Ti2Ta2NbB6 [Cmmm] / r²SCAN / elastic constant C44: 240 GPa / elastic constant C55: 273 GPa / elastic constant C66: 226 GPa